A N atom occupying an O lattice site next to an Y atom occupying a Zr lattice site (NO–YZr) in m-ZrO2 (charge -1, spin 1/2, on the O site with 4 Zr at a mean 2.21 Å, about C1 symmetry, nucleus: O with 4 Zr at 2.14 to 2.34 Å, 2.62 Å from the atom with the most spin) was studied in r2SCAN on HSE06 geometries (remark: this charge is never the stable one; in a test radical the isotropic part was over 25% off the all-electron value), where its isotropic ¹⁷O HFCC equals -14.4 MHz and its A_dip(¹⁷O) (A∥ = A_iso + 2A_dip) equals -6.03 MHz. the gas-phase dissociative electron attachment e⁻ + PCl2(NEt2) → PCl2⁻ + NEt2 was studied in CCSD(T)//ωB97X-D3(BJ) (remark: not checked against measurements), where its Eth (thermochemical, 0 K) equals 1.52 eV. Vanadium (V, which isn't a vacancy) on Ga's site in zinc-blende GaAs (F-43m) (charge -1, spin 3/2, about C3v symmetry, nucleus: Ga with 4 As at 2.44 to 2.47 Å, 3.98 Å from the atom with the most spin, mean of 6 alike) was studied in r2SCAN on HSE06 geometries, where its spin-up minus spin-down electron count in the atom's Voronoi cell equals 0.012 electrons. Within r2SCAN+rVV10, the reaction OH* + H2S → SH* + H2O (surface group's replacement) on hydroxylated β-Ga2O3 substrate, (010) face, OH site density 5.8 nm^-2 (terminal) and 5.8 nm^-2 (bridging) (1.37 nm² slab cell) (remark: not checked against measurements) is found to have an adsorption energy before reaction, E(adsorbed) − E(separated) of -0.62 eV, an energy change on going from the separated reactants to the separated products of -0.15 eV, an energy of reaction from isolated reactants to adsorbed products, before any product desorbs of -0.69 eV and a desorption energy of the gaseous product of 0.54 eV.